Formula  Space group  Theory  Result
NiRuTeO6  P-31c  r2SCAN+U  average Bader volume of Ni 9.4 Å^3; average Bader volume of Ru 10.5 Å^3; average Bader volume of Te 9.0 Å^3; average Bader volume of O 11.7 Å^3
Sc2ZrPt  Cmcm  r2SCAN  average Bader volume of Sc 13.2 Å^3; average Bader volume of Zr 26.9 Å^3; average Bader volume of Pt 32.7 Å^3
Sr2YPaN4  P2/m  r2SCAN  average Bader volume of Sr 17.3 Å^3; average Bader volume of Y 13.5 Å^3; average Bader volume of Pa 17.0 Å^3; average Bader volume of N 16.9 Å^3
ScZr2Al2  P4/mbm  r2SCAN  average Bader volume of Sc 14.0 Å^3; average Bader volume of Zr 20.3 Å^3; average Bader volume of Al 24.7 Å^3
NaTl2GaF6  Fm-3m  r2SCAN  average Bader volume of Na 7.9 Å^3; average Bader volume of Tl 25.9 Å^3; average Bader volume of Ga 6.4 Å^3; average Bader volume of F 13.7 Å^3
Ba3P4O13 (barium tetraphosphate)  P1  r2SCAN  average Bader volume of Ba 24.5 Å^3; average Bader volume of P 2.8 Å^3; average Bader volume of O 16.8 Å^3
Ba2AgZn4Al3  P-4m2  r2SCAN  average Bader volume of Ba 26.6 Å^3; average Bader volume of Ag 23.7 Å^3; average Bader volume of Zn 23.0 Å^3; average Bader volume of Al 19.5 Å^3
Sr3GaAs3  Pnma  r2SCAN+rVV10  average Bader volume of Sr 20.6 Å^3; average Bader volume of Ga 15.3 Å^3; average Bader volume of As 40.5 Å^3